HSE predicts that WSTe (#164) (-2.25% biaxial strain in the (0001) plane, indexed on the ordered cell) has a theoretical widest gap near the Fermi level of 0.750 eV and a theoretical gap between filled and empty levels of 0.750 eV. r²SCAN gives ZrTi3Si8 (Amm2) a density of states within about 0.4 eV of the Fermi level of 0.265 states/eV per atom. PBE+D3(BJ) gives P substituting for Se (next to 3 Sb) in a sheet of InSbSe3 (4.76% P) (remark: doubtful) a net spin moment of the cell of 0.000 μB and a largest spin moment on one atom of 0.000 μB. DFT-LDA gives a sheet of ordered Zr₀.₅Ti₀.₅Se₂ (#10) (3 ML) a density of states at the Fermi level of 0.182 states/eV per atom. HSE gives a sheet of Sc₃Sb₃Se₂STe₆ (remark: doubtful) an ionization potential of 4.4 eV. GGA-PBEsol predicts that a (100) film of NaZnSb (about 11 Å thick, with lithium in place of the outermost sodium) has an ionization potential of 4.1 eV. r²SCAN gives Nb replacing Hf in rock-salt HfC (#225) (doped with 25% niobium) (remark: doubtful) a density of states within about 0.4 eV of the Fermi level of 0.192 states/eV per atom. r²SCAN predicts that HfSn3S8 (R-3m) has a lattice constant a of 7.385 Å and a lattice constant c of 17.99 Å.